Simulation summary

Formula & Symmetry & Case & Theory & EA [eV] & experimental value \\
\hline
6H-ZnS(10-10) slab & P63mc & 10.9 Å film & DFT (PBEsol) & 4.16 & ZnS (phase not stated): electron affinity = 4 eV \\